First-principles data

compound; space group; method; mean energy of a set of vacancies [eV]
Y4GaGe3; Pmm2; DFT (r2SCAN); 1.89